DFT results

1. CuSeO3 (copper selenite) (space group P-1, #2): r2SCAN+D3(BJ) (remark: not the ground state) formation energy -0.71 eV per atom; vs observed: CuSeO3 (orthorhombic, Pbca): formation enthalpy -431.5 kJ/mol, or -0.8944 eV/atom (298 K)
2. Nb2WSi6 (space group C222): r²SCAN formation energy -0.44 eV per atom